With r²SCAN, we obtain for the La-Pt-Cu-Au compound La2PtCuAu [P2_1/m, #11] a spectral reflectance R(λ) at 450 nm of 45 %, a spectral reflectance R(λ) at 550 nm of 47 %, a spectral reflectance R(λ) at 633 nm of 52 % and a spectral reflectance R(λ) at 650 nm of 53 %.

With r²SCAN, we obtain for BeInPO4 [Pna2_1, #33] an average atomic basin volume of beryllium from Bader analysis of 1.4 Å³, an average atomic basin volume of indium from Bader analysis of 26.2 Å³, an average atomic basin volume of phosphorus from Bader analysis of 2.7 Å³ and an average atomic basin volume of oxygen from Bader analysis of 14.8 Å³.

With r²SCAN, we obtain for the Sc-Ni-Ir compound Sc4NiIr2 [R-3m, #166] an average volume per atom of 18 Å^3/atom.

With r²SCAN, we obtain for TbPdTl [P-62m] a 5d-projected local density of states at the Fermi level per eV per terbium atom of 1.03, a 4d-projected local density of states at the Fermi level per eV per palladium atom of 0.20, a 6s-projected local density of states at the Fermi level per eV per thallium atom of 0.029 and a 6p-projected local density of states at the Fermi level per eV per thallium atom of 0.84.